DFT results

## Y2RuNi3Ga4 (P-4m2), Al substituting for Ga (site 2 of 3), 1 in 16
DFT-PBEsol results
DOS within ~0.4 eV of EF: 0.615 states/eV per atom

## TiWRu6Al4 (Pmmm)
DFT-r2SCAN results
DOS within ~0.4 eV of EF: 0.448 states/eV per atom

## Mg4La2IrCu (Amm2), neutral Vac_Mg center (next to 2 Cu, 1 Ir, 5 La and 4 Mg), supercell of 24 atoms
TM results
DOS within ~0.4 eV of EF: 0.648 states/eV per atom

## Nb2AsP (Cm), Hf_Nb center (site 3 of 6), 16.7% Hf doping
DFT-PBEsol results
DOS within ~0.4 eV of EF: 0.486 states/eV per atom

## VB3 (C2/m), C substituting for B (4-fold site), 1 in 18
DFT-PBEsol results
DOS within ~0.4 eV of EF: 0.160 states/eV per atom

## ScRu2Ga2 (P4/mbm), Ge_Ga center, site fraction 1/12
N12 results
DOS within ~0.4 eV of EF: 0.466 states/eV per atom

## LaRuAsO (P4/nmm)
r2SCAN+SOC results
DOS within ~0.4 eV of EF: 0.289 states/eV per atom

## Ru2NiCu (P4/mmm), Mn_Cu center, site fraction 1/9
r2SCAN+rVV10 results
DOS within ~0.4 eV of EF: 1.133 states/eV per atom
spin polarisation in the vicinity of the Fermi level: 4.25 %
largest single-site spin moment (m_max): 3.430 μ_B

## CaAg6Ga4 (P-6m2), Zn_Ga center (10-fold site), 12.5% Zn doping
vdW-DF3-opt1 results
DOS within ~0.4 eV of EF: 0.361 states/eV per atom

## TaRu2Rh (P4/mmm), neutral Ru_Rh center, supercell of 32 atoms
DFT-r2SCAN results
DOS within ~0.4 eV of EF: 0.926 states/eV per atom

## FePb (P6/mmm)
WC results
DOS within ~0.4 eV of EF: 0.831 states/eV per atom
spin polarisation in the vicinity of the Fermi level: -26.10 %
largest single-site spin moment (m_max): 2.240 μ_B

## Cr2Ti2WC5 (R-3m), Bi_W center, site fraction 1/4
vdW-DF2 results
DOS within ~0.4 eV of EF: 0.530 states/eV per atom
spin polarisation in the vicinity of the Fermi level: 27.61 %
total spin moment per cell: 10.42 μ_B
largest single-site spin moment (m_max): 1.465 μ_B

## ScBiRu2O6 (R3), neutral Vac_Ru center (site 1 of 2), supercell of 30 atoms
DFT (LDA) results
remark: doubtful: the average over energy may be far from the value at the Fermi level itself, and can even change the other way
DOS within ~0.4 eV of EF: 0.658 states/eV per atom

## V3Ni (Pm-3n), Mo substituting for V, 1 in 24
r2SCAN+SOC results
DOS within ~0.4 eV of EF: 1.278 states/eV per atom

## rock-salt ZrN (Fm-3m), neutral N vacancy, 32-atom cell
DFT (LDA) results
DOS within ~0.4 eV of EF: 0.355 states/eV per atom

## Hf3VC2As2 (P3m1), neutral vanadium-on-hafnium antisite defect (site 2 of 3), supercell of 32 atoms
r2SCAN+SOC results
DOS within ~0.4 eV of EF: 0.420 states/eV per atom

## Nb2PN (P63/mmc), Se_P center, 25% Se doping
vdW-DF-cx results
DOS within ~0.4 eV of EF: 0.524 states/eV per atom

## Pt3Ge2Si2 (P-1), Ga substituting for Ge, 1 in 10
DFT-HSE06 results
DOS within ~0.4 eV of EF: 0.247 states/eV per atom

## Sc4Rh7Ge6 (Im-3m)
r2SCAN+SOC results
DOS within ~0.4 eV of EF: 0.413 states/eV per atom

## Zr6IrSb2 (P31m), neutral Vac_Sb center, supercell of 27 atoms
r2SCAN+SOC results
DOS within ~0.4 eV of EF: 0.875 states/eV per atom

## Hf3VS2Se6 (Cm)
rVV10 results
DOS within ~0.4 eV of EF: 0.376 states/eV per atom
spin polarisation in the vicinity of the Fermi level: 68.21 %
largest single-site spin moment (m_max): 1.224 μ_B

## Ag2AuIn2Sb2 (P-1)
DFT-PBEsol results
DOS within ~0.4 eV of EF: 0.349 states/eV per atom

## V6SnGe (Pm-3), Si_Ge center, site fraction 1/4
DFT-HSE06 results
DOS within ~0.4 eV of EF: 0.872 states/eV per atom

## Ni3GeS4 (I-42m), Sb_Ni center (site 1 of 2), site fraction 1/12
DFT (LDA) results
DOS within ~0.4 eV of EF: 0.695 states/eV per atom

## Ta14WMo (P4/mmm), neutral W_Ta center (site 4 of 5), supercell of 32 atoms
DFT-PBEsol results
DOS within ~0.4 eV of EF: 1.154 states/eV per atom

## Pt9Sn2Sb (P4/mmm)
DFT-HSE06 results
DOS within ~0.4 eV of EF: 0.274 states/eV per atom

## LaPrAg2O5 (Cm)
mBEEF results
DOS within ~0.4 eV of EF: 0.446 states/eV per atom
spin polarisation in the vicinity of the Fermi level: 52.31 %
largest single-site spin moment (m_max): 1.622 μ_B

## Sr2Pt4AlGe3 (P-4m2), In_Ge center (4-fold site), site fraction 1/12
OFR2 results
DOS within ~0.4 eV of EF: 0.534 states/eV per atom

## LaRu (P63/mmc)
TM results
remark: doubtful
DOS within ~0.4 eV of EF: 0.571 states/eV per atom

## D019 Fe3Ga, Pt_Fe center, 16.7% Pt doping
HISS results
remark: doubtful: the cell isn't fully relaxed
DOS within ~0.4 eV of EF: 0.339 states/eV per atom
spin polarisation in the vicinity of the Fermi level: -37.36 %
total spin moment per cell: 14.39 μ_B
largest single-site spin moment (m_max): 3.203 μ_B

## CaPtGa5 (P4/mmm), Zn_Ga center (12-fold site), site fraction 1/20
DFT-PBEsol results
DOS within ~0.4 eV of EF: 0.301 states/eV per atom

## Pt2Zn3Sn2 (P63/mmc), neutral Zn_i center, supercell of 42 atoms
r2SCAN+SOC results
DOS within ~0.4 eV of EF: 0.239 states/eV per atom